Q: What does ωB97M-V/SMD//B3LYP-D4 with no outer waters give for the water-solvated [Ru(C2H5O7P2)(H2O)4] complex (octahedral, doublet, ligand bound by 2 phosphoryl O, protonated at alcohol O and phosphoryl O; ligand, in any protonation state: 1-hydroxyethane-1,1-diphosphonate)?
A: The Ru partial atomic charge (IAO) is 1.37 e, the intrinsic atomic orbital charge on the 1-hydroxyethane-1,1-diphosphonate ligand is -2.03 e, the mean IAO partial charge on the H₂O ligands is 0.17 e, the maximum hydrogen IAO charge is 0.449 e and the spin population ρs(Ru) is 0.90.

Q: What does r²SCAN+rVV10 give for Cl-substituted hydroxylated hexagonal La2O3(0001) (rearranged OH termination, 5.0 OH replaced per nm²) (1.20 nm² surface cell) (remark: a rebuilt layer, which a real surface needn't reach)?
A: The valence band edge of the top half of the slab, referenced to the vacuum level is -6.65 eV and the LUMO level of the upper half of the slab relative to vacuum is -2.63 eV.

Task: estimate the DFT (PBEsol) result for non-crystalline Ta30Al45N25 (melted and then quenched) (remark: a learned potential made the glass).
Answer: mass density ρ 8.05 g cm⁻³

Q: What does rev-vdW-DF2 give for atomic O adsorbed on Ni/Si-terminated NiSi(111) precovered with 10.4 O per nm² (1.16 nm² cell) (remark: the surface itself rearranges; the layer rearranges into a lower form than its reference; the layer has a lower arrangement that the search missed; the search may have missed a lower arrangement of the layer; may include a further rebuilding of the surface)?
A: The shortest adsorbate-to-substrate O–Si bond distance is 1.62 Å.